Computed values

Q: What does transition-state theory on r2SCAN+rVV10 give for the reaction N-[C4H8O]* + Hf(NMe2)4 → N-Hf(NMe2)3* + [C4H8O]NMe2* (Hf(NMe2)4 = tetrakis(dimethylamido)hafnium) at a full inhibitor layer of butanal (bound by butanal → C4H8O*; 0.9 per nm²) on amorphous Si$_3$N$_4$ surface with 4.3 NH$_2$ nm⁻² and 4.3 NH nm⁻² (surface cell area 1.16 nm², p = 10 Pa) (remark: not checked against measurements; its edge-sharing tetrahedra may be unusually reactive; one patch of a glass that a learned potential made; the product can fall back, so it assumes a further step that takes 1 s; the slab has a lower form; with estimated vibrations)?
A: The log10(net TOF / s⁻¹) at 150 °C, without competing reactions is -22.5, the log10(net TOF / s⁻¹) at 250 °C, without competing reactions is -19.6 and the log10(net TOF / s⁻¹) at 350 °C, without competing reactions is -18.2.

Task: estimate the transition-state theory on r2SCAN+rVV10 result for the reaction [C2H3O2]* + Mo(PhEt)2 → [C2H3O2]Mo(PhEt)* + PhEt (Mo(PhEt)2 = bis(ethylbenzene)molybdenum) at a full inhibitor layer of acetic acid (bound by AcOH + OH* → C2H3O2* + H2O; 3.4 per nm²), less one molecule per cell, on amorphous SiO2 with 4.1 OH per nm² (1.45 nm² cell, gas at 10 Pa) (remark: not checked against measurements; a structure isn't fully relaxed; from a constrained structure, not a true saddle; one patch of a glass that a learned potential made; the constraint may raise the top; the products lie above the transition state; the separated products may be too high; the slab has a lower form; with estimated vibrations).
Answer: log10(net TOF / s⁻¹) at 150 °C, without competing reactions -16.9, log10(net TOF / s⁻¹) at 250 °C, without competing reactions -13.4 and log10(net TOF / s⁻¹) at 350 °C, without competing reactions -11.1

Task: estimate the transition-state theory on r2SCAN+rVV10 result for the reaction Ru(tmm)(CO)3 → Ru(tmm)(CO)2* + CO (Ru(tmm)(CO)3 = tricarbonyl(trimethylenemethane)ruthenium) at a full inhibitor layer of 3-hexyne (bound by hexyne + H* → C6H11*; 2.8 per nm²) on OH-covered Cu$_2$O(100) (5.6 bridging OH per nm²), a model for native Cu oxide (surface cell area 1.43 nm², p = 10 Pa) (remark: not checked against measurements; a higher saddle may lie on the way; an unconfirmed saddle; the separated products may be too high; with estimated vibrations).
Answer: log10(net TOF / s⁻¹) at 150 °C, without competing reactions -27.3, log10(net TOF / s⁻¹) at 250 °C, without competing reactions -22.3 and log10(net TOF / s⁻¹) at 350 °C, without competing reactions -18.9

Q: What does transition-state theory on optB88-vdW//r2SCAN+rVV10 give for the reaction SiMe(NMe2)3 → C7H20N3Si* + H* (by C-H scission; SiMe(NMe2)3 = tris(dimethylamino)(methyl)silane) on pristine W(110) (surface cell area 1.13 nm², p = 10 Pa) (remark: r2SCAN+rVV10 missed its lab check on sticking probabilities; a lower path may exist; assumes that the H is carried off; with estimated vibrations)?
A: The log10(net TOF / s⁻¹) at 150 °C, without competing reactions is 4.3, the log10(net TOF / s⁻¹) at 250 °C, without competing reactions is 4.2, the log10(net TOF / s⁻¹) at 350 °C, without competing reactions is 3.8 and the log10(net TOF / s⁻¹) at 450 °C, without competing reactions is 2.7.

Q: What does transition-state theory on r2SCAN+rVV10 give for the reaction O-H* + Ru(tmm)(CO)3 → O-Ru(CO)3(tmm·H)* (Ru(tmm)(CO)3 = tricarbonyl(trimethylenemethane)ruthenium) at a full inhibitor layer of butanal (bound by butanal + H* → C4H9O*; 3.0 per nm²), less one molecule per cell, on hydroxylated monoclinic ZrO$_2$($\bar{1}$11) with 4.5 bridging OH nm⁻² (surface cell area 1.33 nm², p = 10 Pa) (remark: not checked against measurements; from a constrained structure, not a true saddle; the product can fall back, so it assumes a further step that takes 1 s; the true top may be higher; with estimated vibrations)?
A: The log10(net TOF / s⁻¹) at 150 °C, without competing reactions is -7.3, the log10(net TOF / s⁻¹) at 250 °C, without competing reactions is -8.5 and the log10(net TOF / s⁻¹) at 350 °C, without competing reactions is -9.3.

Task: estimate the transition-state theory on optB88-vdW//r2SCAN+rVV10 result for the reaction HfCp(NMe2)3 → C11H22HfN3* + H* (by C-H scission; HfCp(NMe2)3 = (cyclopentadienyl)tris(dimethylamido)hafnium) at a full inhibitor layer of 2,2,6,6-tetramethyl-3,5-heptanedione (enol) (bound by Hthd → C11H19O2* + ½ H2; 1.9 per nm²) on pristine Ru(0001) (surface cell area 1.57 nm², p = 10 Pa) (remark: not checked against measurements; a product has no bond to the surface, and might desorb; assumes that the H is carried off; with estimated vibrations).
Answer: log10(net TOF / s⁻¹) at 150 °C, without competing reactions -22.5, log10(net TOF / s⁻¹) at 250 °C, without competing reactions -19.5 and log10(net TOF / s⁻¹) at 350 °C, without competing reactions -17.5

Q: What does transition-state theory on rev-vdW-DF2//r2SCAN+rVV10 give for the reaction [C2H5O]* + Ru(tmm)(CO)3 → [C2H5O]Ru(tmm)(CO)2* + CO (Ru(tmm)(CO)3 = tricarbonyl(trimethylenemethane)ruthenium) at a full inhibitor layer of ethanol (bound by EtOH + OH* → C2H5O* + H2O; 4.1 per nm²) on a-TiO$_2$ slab with 4.1 surface OH per nm² (surface cell area 1.46 nm², p = 10 Pa) (remark: not checked against measurements; an unconfirmed saddle; one patch of a glass that a learned potential made; the separated products may be too high; with estimated vibrations)?
A: The log10(net TOF / s⁻¹) at 150 °C, without competing reactions is -15.1, the log10(net TOF / s⁻¹) at 250 °C, without competing reactions is -12.4 and the log10(net TOF / s⁻¹) at 350 °C, without competing reactions is -10.5.

Q: What does transition-state theory on HSE06-D3(BJ)//r2SCAN+rVV10 give for the reaction O-H* + AlMe2(OiPr) → O-AlMe2* + iPrOH (AlMe2(OiPr) = isopropoxodimethylaluminium) at a full inhibitor layer of (dimethylamino)trimethylsilane (bound by SiMe3(NMe2) + H* → SiC3H9* + C2H7N; 2.7 per nm²), less one molecule per cell, on a-Al$_2$O$_3$ slab with 7.2 surface OH per nm² (surface cell area 1.11 nm², p = 10 Pa) (remark: not checked against measurements; one patch of a glass that a learned potential made; the slab has a lower form; with estimated vibrations)?
A: The log10(net TOF / s⁻¹) at 150 °C, without competing reactions is 4.4, the log10(net TOF / s⁻¹) at 250 °C, without competing reactions is 4.3 and the log10(net TOF / s⁻¹) at 350 °C, without competing reactions is 4.3.

Task: estimate the transition-state theory on rev-vdW-DF2//r2SCAN+rVV10 result for the reaction pyridine → C5H5N(H)* (in which the surface's O-H bond parts, with what it took from the surface in brackets) on OH-terminated a-MoO$_3$ (4.1 OH/nm²) as a model for molybdenum native oxide (surface cell area 1.46 nm², p = 10 Pa) (remark: this method missed its lab check on sticking probabilities; no saddle was found; one patch of a glass that a learned potential made; other bonds change too; the product can fall back, so it assumes a further step that takes 1 s).
Answer: log10(net TOF / s⁻¹) at 150 °C, without competing reactions 4.4, log10(net TOF / s⁻¹) at 250 °C, without competing reactions 1.9, log10(net TOF / s⁻¹) at 350 °C, without competing reactions -0.4 and log10(net TOF / s⁻¹) at 450 °C, without competing reactions -2.0

Task: estimate the transition-state theory on optB88-vdW//r2SCAN+rVV10 result for the reaction HfCl4 → HfCl3* + Cl* at a full inhibitor layer of aniline (bound by aniline → C6H6N* + ½ H2; 3.9 per nm²) on bare Cu(100) (1.01 nm² cell, gas at 10 Pa) (remark: not checked against measurements; the inhibitors move aside, over an unknown barrier; the product can fall back, so it assumes a further step that takes 1 s; the top may be a constrained point on the way into the layer; with estimated vibrations).
Answer: log10(net TOF / s⁻¹) at 150 °C, without competing reactions -5.4, log10(net TOF / s⁻¹) at 250 °C, without competing reactions -6.7 and log10(net TOF / s⁻¹) at 350 °C, without competing reactions -7.5

Q: What does transition-state theory on rev-vdW-DF2//r2SCAN+rVV10 give for the reaction MoCp2H2 → MoH2(C5H5)* + C5H5* (MoCp2H2 = bis(cyclopentadienyl)dihydridomolybdenum) on bare TiN(100) (1.16 nm² cell, gas at 10 Pa) (remark: this method missed its lab check on sticking probabilities; a higher saddle may lie on the way; crowded by its periodic images; the adsorbed molecule has a nearly broken bond; the product can fall back, so it assumes a further step that takes 1 s)?
A: The log10(net TOF / s⁻¹) at 150 °C, without competing reactions is 1.6, the log10(net TOF / s⁻¹) at 250 °C, without competing reactions is 1.4, the log10(net TOF / s⁻¹) at 350 °C, without competing reactions is 1.2 and the log10(net TOF / s⁻¹) at 450 °C, without competing reactions is -0.1.

Q: What does transition-state theory on ωB97M-V//r2SCAN+rVV10 give for the reaction [C6H5N]H* + Hf(NEtMe)4 → [C6H5N]Hf(NEtMe)3* + HNEtMe (Hf(NEtMe)4 = tetrakis(ethylmethylamido)hafnium) at a full inhibitor layer of aniline (bound by aniline + OH* → C6H6N* + H2O; 4.2 per nm²) on amorphous HfO2 with 6.7 OH per nm² (1.19 nm² cell, gas at 10 Pa) (remark: not checked against measurements; a higher saddle may lie on the way; an unconfirmed saddle; crowded by its periodic images; one patch of a glass that a learned potential made; with estimated vibrations)?
A: The log10(net TOF / s⁻¹) at 150 °C, without competing reactions is -23.4, the log10(net TOF / s⁻¹) at 250 °C, without competing reactions is -20.3 and the log10(net TOF / s⁻¹) at 350 °C, without competing reactions is -18.2.

Q: What does transition-state theory on ωB97M-V//r2SCAN+rVV10 give for the reaction O-H* + HfCp(NMe2)3 → O-Hf(NMe2)3* + CpH (HfCp(NMe2)3 = (cyclopentadienyl)tris(dimethylamido)hafnium) on a-Si$_2$N$_2$O surface with 1.7 NH$_2$ nm⁻², 3.4 OH nm⁻² and 3.4 NH nm⁻² (surface cell area 1.18 nm², p = 10 Pa) (remark: r2SCAN+rVV10 missed its lab check on sticking probabilities; its edge-sharing tetrahedra may be unusually reactive; one patch of a glass that a learned potential made; the slab has a lower form; with estimated vibrations)?
A: The log10(net TOF / s⁻¹) at 150 °C, without competing reactions is -4.4, the log10(net TOF / s⁻¹) at 250 °C, without competing reactions is -4.1, the log10(net TOF / s⁻¹) at 350 °C, without competing reactions is -4.0 and the log10(net TOF / s⁻¹) at 450 °C, without competing reactions is -3.8.

Q: What does transition-state theory on r2SCAN+rVV10 give for the reaction [C4H9S]* + Mo(cht)(CO)3 → [C4H9S]Mo(cht)(CO)2* + CO (Mo(cht)(CO)3 = tricarbonyl(cycloheptatriene)molybdenum) at a full inhibitor layer of butanethiol (bound by BuSH → C4H9S* + ½ H2; 5.9 per nm²), less one molecule per cell, on pristine Mo(110) (surface cell area 1.54 nm², p = 10 Pa) (remark: not checked against measurements; a structure isn't fully relaxed; from a constrained structure, not a true saddle; the final products' energy is unknown; with estimated vibrations)?
A: The log10(net TOF / s⁻¹) at 150 °C, without competing reactions is -51.3, the log10(net TOF / s⁻¹) at 250 °C, without competing reactions is -42.2 and the log10(net TOF / s⁻¹) at 350 °C, without competing reactions is -36.0.

Q: What does transition-state theory on HSE06-D3(BJ)//r2SCAN+rVV10 give for the reaction C2H3O2* + H* → AcOH at a full inhibitor layer of acetic acid (bound by AcOH + OH* → C2H3O2* + H2O; 3.4 per nm²) on amorphous WO3 with 4.1 OH per nm² (a model of tungsten's native oxide) (1.46 nm² cell) (remark: r2SCAN+rVV10 missed its lab check on layers' densities and losses; a higher saddle may lie on the way; one patch of a glass that a learned potential made; the loss may only thin the layer)?
A: The log10(net TOF / s⁻¹) at 150 °C, without competing reactions is 2.3, the log10(net TOF / s⁻¹) at 250 °C, without competing reactions is 4.6, the log10(net TOF / s⁻¹) at 350 °C, without competing reactions is 5.9 and the log10(net TOF / s⁻¹) at 450 °C, without competing reactions is 6.8.

Q: What does transition-state theory on r2SCAN+rVV10 give for the reaction aniline → NHPh* + H* (by N-H scission) on bare WC(0001), ending in W (0.88 nm² cell, gas at 10 Pa) (remark: this method missed its lab check on sticking probabilities; assumes that the H is carried off)?
A: The log10(net TOF / s⁻¹) at 150 °C, without competing reactions is 3.8, the log10(net TOF / s⁻¹) at 250 °C, without competing reactions is 4.4, the log10(net TOF / s⁻¹) at 350 °C, without competing reactions is 4.3 and the log10(net TOF / s⁻¹) at 450 °C, without competing reactions is 4.3.